First-principles data

According to DFT (PBE), Na6CS [Pmmm] has a density of states within about 0.2 eV of the Fermi level of 0.302 states/eV per atom.

At the WC level, CrMoN2 [Pmm2, #25] shows a density of states within about 0.2 eV of the Fermi level of 0.646 states/eV per atom and a mean Fermi velocity of 3.424 10⁵ m/s.

At the PBE+rVV10L level, 1T-RhTe2 shows a density of states within about 0.2 eV of the Fermi level of 0.554 states/eV per atom and a mean Fermi velocity of 6.216 10⁵ m/s.

At the DFT (PBE) level, delta′-Ti2N [I41/amd, #141] (-1.5% biaxial strain in the (001) plane) shows a density of states within about 0.2 eV of the Fermi level of 0.415 states/eV per atom, an energy relative to the unstrained cell of 8.549 meV/atom and a mean in-plane stress, positive in tension of -7.322 GPa.

At the RPBE level, CaF2-type CoSi2 shows a density of states within about 0.2 eV of the Fermi level of 0.364 states/eV per atom and a mean Fermi velocity of 7.171 10⁵ m/s.

At the DFT (PBEsol) level, rock-salt VC [Fm-3m, #225] shows a density of states within about 0.2 eV of the Fermi level of 0.544 states/eV per atom, a mean Fermi velocity of 4.802 10⁵ m/s, an elastic constant C12 of 142.7 GPa and an elastic constant C44 of 194.4 GPa.

According to DFT (r2SCAN), Ti2TaW3 [P3m1, #156] (+1.6% biaxial strain in the (0001) plane, other dimensions held) has a density of states within about 0.2 eV of the Fermi level of 1.001 states/eV per atom, an energy relative to the unstrained cell of 12.22 meV/atom and a mean in-plane stress, positive in tension of 7.556 GPa.

According to rev-vdW-DF2, CrTaTe4 [P2/m] (+2% uniaxial strain along [010]) has a density of states within about 0.2 eV of the Fermi level of 0.437 states/eV per atom, a spin polarisation near the Fermi level of -1.30 %, a largest spin moment on one atom of 2.696 μB, an energy relative to the unstrained cell of 1.908 meV/atom and a uniaxial stress, positive in tension of 1.199 GPa.

According to optB88-vdW, Zr2SSeTe2 [P3m1, #156] (+2% uniaxial strain along [1-100]) (remark: doubtful) has a density of states within about 0.2 eV of the Fermi level of 0.178 states/eV per atom.

At the DFT (r2SCAN) level, TaW [Cmme, #67] shows a density of states within about 0.2 eV of the Fermi level of 0.683 states/eV per atom and a mean Fermi velocity of 5.929 10⁵ m/s.

At the DFT (PBEsol) level, Zr3VC4 [Pm-3m, #221] shows a density of states within about 0.2 eV of the Fermi level of 0.337 states/eV per atom.

According to DFT (r2SCAN), TiSi [Cmmm, #65] has a density of states within about 0.2 eV of the Fermi level of 0.544 states/eV per atom.

At the WC level, Co2PtNiSi4 [Pm, #6] shows a density of states within about 0.2 eV of the Fermi level of 0.293 states/eV per atom.

According to WC, TiNbC2 [P4/mmm] has a density of states within about 0.2 eV of the Fermi level of 0.317 states/eV per atom and a mean Fermi velocity of 6.300 10⁵ m/s.

At the DFT (PBE) level, WN [P63/mmc, #194] shows a density of states within about 0.2 eV of the Fermi level of 0.409 states/eV per atom.

According to LDA (VWN), B1 CdSe (+1.2% uniaxial strain along [111]) (remark: doubtful) has a density of states within about 0.2 eV of the Fermi level of 0.242 states/eV per atom.

At the DFT (PBE) level, NbVN2 [P3m1, #156] (+1% biaxial strain in the (0001) plane) shows a density of states within about 0.2 eV of the Fermi level of 0.416 states/eV per atom, an energy relative to the unstrained cell of 3.745 meV/atom and a mean in-plane stress, positive in tension of 6.203 GPa.

According to PBE+D3(BJ), In2SbBi [P4mm, #99] (-2.4% biaxial strain in the (110) plane) (remark: doubtful) has a density of states within about 0.2 eV of the Fermi level of 0.366 states/eV per atom and an energy relative to the unstrained cell of 6.982 meV/atom.

According to DFT (PBE), MoN [P63/mmc] (+1.6% biaxial strain in the (0001) plane, other dimensions held) has a density of states within about 0.2 eV of the Fermi level of 0.417 states/eV per atom, an energy relative to the unstrained cell of 11.90 meV/atom and a mean in-plane stress, positive in tension of 11.80 GPa.

At the WC level, RuIrSi4 [P4/mmm, #123] (+2% biaxial strain in the (110) plane) shows a density of states within about 0.2 eV of the Fermi level of 0.561 states/eV per atom.

At the GFN1-xTB (tight binding) level, WPtS4 [P-6m2, #187] (+1% biaxial strain in the (0001) plane) shows a density of states within about 0.2 eV of the Fermi level of 0.627 states/eV per atom, an energy relative to the unstrained cell of 0.710 meV/atom and a mean in-plane stress, positive in tension of 0.922 GPa.

At the DFT (PBE) level, RuMoN2 [R-3m, #166] shows a density of states within about 0.2 eV of the Fermi level of 0.722 states/eV per atom and a mean Fermi velocity of 4.548 10⁵ m/s.

According to LAK, Hf3Nb2C5 [R-3m, #166] has a density of states within about 0.2 eV of the Fermi level of 0.268 states/eV per atom.

According to DFT (PBEsol), Pb5C4Ge [R3m, #160] (at 5 GPa) has a density of states within about 0.2 eV of the Fermi level of 0.190 states/eV per atom.